rev-vdW-DF2 run on SiBrI3 adsorbed on Si-terminated ZrSi2(021) (c < a < b) (remark: this method missed its lab check; an adsorbed state has a lower form, perhaps behind a barrier; some starts fell apart, so it may be short-lived) finished: adsorption energy (negative if bound) = -0.97 eV, formation energy (against HBr(g), SiH4(g), HI(g) and H2(g)) = -3.71 eV